{"formula": "NbNi₂Si₂", "sg": "I4/mmm, No. 139", "xc": "HSE", "formation energy [eV per atom]": -0.65}
{"formula": "Au₂Sb", "sg": "Fm3̄m, No. 225", "xc": "GGA-PBEsol", "formation energy [eV per atom]": 0.09}
{"formula": "YAuZnAl2", "sg": "I4mm", "xc": "HSE", "formation energy [eV per atom]": -0.62}
{"formula": "Ge₃TeSe₈", "sg": "R3̄m, No. 166", "xc": "HSE", "remark": "doubtful: it includes the strain energy of another functional's geometry", "formation energy [eV per atom]": -0.06}
{"formula": "YZn₂AlSi", "sg": "Imm2, No. 44", "xc": "LDA", "formation energy [eV per atom]": -0.50}
{"formula": "SnGe₂Pb₂", "sg": "Cm, No. 8", "xc": "HSE", "formation energy [eV per atom]": 0.20}
{"formula": "Ni₂Ga₂Al", "sg": "P3̄m1, No. 164", "xc": "RPA@r2SCAN", "formation energy [eV per atom]": -0.48}
{"formula": "Lu2C3N6", "sg": "R32", "xc": "GGA-PBEsol", "formation energy [eV per atom]": -0.78}
{"formula": "LiSb₃O₄I₂", "sg": "Amm2, No. 38", "xc": "SevenNet-l3i5+D3(BJ) (machine-learned potential)", "formation energy [eV per atom]": -1.34}
{"formula": "Nb₃CN₂", "sg": "Amm2, No. 38", "xc": "rev-vdW-DF2", "formation energy [eV per atom]": -1.03}
{"formula": "MgHgSn₂As₃P", "sg": "P1, No. 1", "xc": "r²SCAN", "formation energy [eV per atom]": -0.23}
{"formula": "CoInO₄", "sg": "P2₁/c, No. 14", "xc": "r²SCAN", "formation energy [eV per atom]": -1.12}